amorphous form of InGaZnO4, O atom (bonded to 1 Ga and 2 Zn; 3.68 Å from the defect) at an O vacancy (charge +2; the missing O was bonded to 2 Ga and 1 Zn; nearest metals Ga at 2.3 Å, Zn at 2.6 Å, Ga at 3.0 Å, Ga at 3.4 Å and Zn at 3.4 Å); LAK on r2SCAN geometries (remark: such values missed their lab check; a learned potential made the glass); NQCC C_Q for ¹⁷O 4.99 MHz